First-principles data

According to one-shot HSE06 on r²SCAN+rVV10 orbitals and geometries, a Pca2_1 ZrO2 (111) slab in vacuum (6 cation layers) (polar c axis, 1 OH⁻ and 1 H⁺ on the positive and negative faces respectively, doping 2 Al_Zr and 1 O vacancy per 46 Å², dopants at the negative-face surface cation layer) (remark: the same calculation in r2SCAN+rVV10 missed its lab check; includes a lasting rearrangement of the host) has an Al segregation energy ΔE_seg (mid-film reference, negative when energetically preferred) of -0.651 eV per Al.

According to PBEsol on r²SCAN+rVV10 geometries, I41/amd TiO2 (anatase) as a freestanding (101) slab 6 cation layers thick (2×1 in-plane supercell, bare slab, 1 Al replacing Ti plus 1 F replacing O in a 39 Å² cell, dopants in the topmost cation layer) (remark: the same calculation in r2SCAN+rVV10 missed its lab check) has an Al segregation energy ΔE_seg (mid-film reference, negative when energetically preferred) of -0.184 eV per Al.

At the one-shot HSE06 on r²SCAN+rVV10 orbitals and geometries level, a substrate-free (0001) slab of 6 cation planes cut from hexagonal La2O3 (space group P-3m1) (2×2 surface cell of 53 Å² with 1 Al on La sites in the outermost cation layer, unterminated, Miller indices referred to a 3.9 × 3.9 × 6.1 Å cell) (remark: the same calculation in r2SCAN+rVV10 missed its lab check; includes a lasting rearrangement of the host) shows an Al segregation energy ΔE_seg (mid-film reference, negative when energetically preferred) of -0.618 eV per Al.